Simulation summary

Task: estimate the GGA-PBEsol result for Ti2SiGe in Pmma (+4.5% biaxial strain in the (100) plane).
Answer: volume 17.7 Å3/atom